Crystal & Space group & System & measured & Functional & Remark & Result \\
\hline
Sr3PbO4 & Amm2 & - & - & DFT (LDA) & doubtful: it includes the strain energy of another functional's geometry & enthalpy of mixing ΔH_mix from the Pbcm end members PbO and SrO 0.570 meV per atom \\
Hf2N2S & Immm & -3.6% axial strain in the [010] direction & - & DFT-PBEsol & - & longitudinal stress in uniaxial tension (+) or compression (−) -8.493 GPa \\
RuCoNiAl3 & P3m1 & - & - & DFT-PBEsol & without LO-TO splitting & ω_max(Γ) 379 cm-1 \\
Mg3InGe8 & R-3m & - & - & DFT-PBEsol & - & wavenumber of the lowest-lying optical phonon at the Brillouin zone centre (negative if imaginary) 35.96 cm-1 \\
V5Cr & P4/mmm & with the lattice vectors of Ta5Cr & - & DFT (r2SCAN) & doubtful & wavenumber of the lowest-lying optical phonon at the Brillouin zone centre (negative if imaginary) 54.89 cm-1 \\
Ba4As2HBr & R-3m & biaxial ε_∥ = +3%, (0001) plane & - & SevenNet-0 (machine-learned potential) & - & strain-induced change in total energy 9.468 meV per atom; mean in-plane stress (negative in compression) 1.424 GPa \\
platinum digermanide & Pnnm & +1.2% axial strain in the [001] direction & - & HSE12 & - & DOS within ~0.2 eV of E_F 0.245 states/eV per atom; strain-induced change in total energy 1.269 meV per atom; longitudinal stress in uniaxial tension (+) or compression (−) 1.608 GPa \\
wurtzite boron monophosphide & - & [0001] axis strained by +1.6%, remaining dimensions unchanged & unstrained BP (zinc blende, F-43m): band gap = 2.0 eV & WC & - & theoretical band gap E_g 0.92 eV \\
LiZn2GaS4 & I-42m & at 15 gigapascals & - & MACE-MPA-0 (machine-learned potential) & - & V/N 17.1 Å^3/atom \\
Sc4As3S & Cmmm & - & - & hybrid DFT (HSE06) & - & heat of formation -1.74 eV per atom \\
Pt4NbV3 & I4/mmm & - & - & DFT (r2SCAN) & - & heat of formation -0.62 eV per atom \\
Ti2Ru & I4/mmm & - & - & vdW-DF-cx & - & heat of formation -0.51 eV per atom \\
AgCd2GaTe4 & I-42m & +1% equibiaxial strain in (001), other strain components zero & - & PET-OMAD-S (machine-learned potential) & without LO-TO splitting & ω_max(Γ) 189 cm-1 \\
Pd3Ag & Pm-3m & -2.25% equibiaxial strain in (001), other strain components zero & - & hybrid DFT (HSE06) & - & theoretical band gap E_g 0.00 eV \\
ScIn2AlN4 & R-3m & - & - & PET-OMat-S (machine-learned potential) & - & bulk modulus K 178 GPa \\
BeCN2 & I-4m2 & +1.5% biaxial strain in the (001) plane & - & DFT (r2SCAN) & - & V/N 9.7 Å^3/atom \\
Bi2ScAlO6 & R3 & - & - & rSCAN & - & V/N 12.3 Å^3/atom \\
LaRhAu2 & I4/mmm & - & - & r²SCAN+SOC & - & V/N 19.7 Å^3/atom \\
CaTiN2 & P4/nmm & on the lattice of CaHfN2 & - & DFT (r2SCAN) & - & mean nearest-neighbour distance 2.134 Å; mean Ti-site bond distance (CN = 5) 2.053 Å \\
RhPt5 & C2/m & - & - & DFT (r2SCAN) & - & mean Rh-site bond distance (CN = 12) 2.754 Å \\
Mg4As2O & I4/mmm & - & - & DFT (r2SCAN) & - & theoretical band gap E_g 1.67 eV \\
MgZrIrCo & F-43m & - & - & DFT (LDA) & - & wavenumber of the lowest-lying optical phonon at the Brillouin zone centre (negative if imaginary) 172.9 cm-1 \\
Zn3Cd2In2S8 & F222 & - & - & PBEsol+D3 & - & theoretical band gap E_g 1.29 eV \\
SrLaAg2Ga2 & P-3m1 & [11-20] axis strained by +2.4%, remaining dimensions unchanged & - & MS-B86bl & - & theoretical band gap E_g 0.00 eV \\